Computed values

r²SCAN-D4/SMD//B3LYP-D4 with 12 explicit outer waters gives [Ga(H2O)6]³⁺(aq) + C6H8N3O2⁻(aq) ⇌ [Ga(C6H8N3O2)(H2O)3]²⁺(aq) + 3 H2O (ligand, in any protonation state: L-histidinate) (remark: the same calculation in ωB97M-V/SMD missed its lab check; the method's mean absolute error on like measurements is 2.9 log units) a log10 K_assoc at T = 25 °C of 13.0.
rev-vdW-DF2 gives SiBrI3 adsorbed on Mo/Si-terminated tetragonal MoSi2(110) (remark: this method missed its lab check on binding energies) a harmonic Gibbs free energy of adsorption at 10 Pa and 200 °C of -1.81 eV, a harmonic Gibbs free energy of adsorption at 10 Pa and 300 °C of -1.53 eV and a harmonic Gibbs free energy of adsorption at 10 Pa and 400 °C of -1.26 eV.
DFT (PBEsol) predicts that cleavage along a (0001) plane doped with Pt at Co sites in Co (cobalt metal) (P63/mmc, #194) (4.78 Pt atoms/nm² (1 per 4 primitive surface cells), charge-neutral supercell, cleaved between atomic layers 1.98 Å apart) (remark: this method missed its lab check) has a segregation energy per Pt atom from the bulk to the relaxed fracture surface (negative for an embrittler) of -0.60 eV and a relative shift of the relaxed separation work from the pure-crystal value of -9.0 %.
DD-PBE0 on HSE06 geometries gives a nearest-neighbor Al(Hf)–V(O) pair in polar orthorhombic hafnium(IV) oxide (Pca21, #29) (charge +2, spin 1/2, on the O site with 4 Hf at a mean 2.18 Å, about C1 symmetry, nucleus: O with 1 Al at 1.93 Å and 2 Hf at 2.32 to 2.50 Å, with the most spin) (remark: the electron may be partly the host's own) an a_iso(¹⁷O) of -43.8 MHz, a ¹⁷O dipolar hyperfine coupling T (A∥ = a_iso + 2T) of -113 MHz, an electric quadrupole interaction constant eQV_zz/h of O-17 of -11.9 MHz and a Voronoi atomic spin population ρ of 0.733 electrons.
LAK on r²SCAN geometries gives an O atom (bonded to 4 In; 3.78 Å from the defect) at an O vacancy holding one H (charge -1; as H on metal; the missing O was bonded to 3 In; nearest metals In at 1.8 Å, In at 2.2 Å, In at 2.2 Å, In at 2.9 Å and In at 3.6 Å) in amorphous multicomponent oxide with In, Ga and Zn cations in a mole ratio of 10:1:1 (remark: such values missed their lab check; a learned potential made the glass; it may ionize in a larger cell; metals trap two of the electrons, and in HSE06 such forms are almost never as stable as charge +1) a C_Q(¹⁷O) of 2.19 MHz.
DFT (r2SCAN) gives Mo(In) in bixbyite diindium trioxide (Ia-3, #206) (In site with C2 point symmetry, q = +2, N_unpaired = 1) a radial distance R of the 2 nearest O atoms from Mo of 1.89 Å, a Mo–O stretching force constant for the 2 nearest O neighbors of 11.0 eV/Å², a distance from Mo to each of its 3rd to 4th closest O neighbors of 1.94 Å, a spring constant for stretching between molybdenum and the 3rd to 4th closest oxygen atoms of 10.9 eV/Å², a d(Mo–O) for the 5th–6th nearest O atoms of 2.19 Å and a radial spring constant between molybdenum and the 5th to 6th closest oxygen atoms of 1.4 eV/Å².
r²SCAN+rVV10//rev-vdW-DF2 gives the bond-breaking step HCOOH* → HCO* + OH* on Mo(110) with a pre-adsorbed (Cp) layer of 2.3 nm⁻² (1.75 nm² surface supercell) (remark: the same calculation in rev-vdW-DF2 missed its lab check on clean surfaces' barriers) a barrier height from the adsorbed reactant to the transition state of 0.21 eV and a transition-state energy relative to the separately adsorbed products of 1.64 eV.
r²SCAN with HSE06 band edges predicts that Rh(Mg) in ordered Mg0.5Zn0.5O (Pmc21, #26) (alloy with ordered site occupancies) (remark: a further charge may be stable) has a highest stable defect charge state of 3 e and a lowest stable charge state of 0.00 e.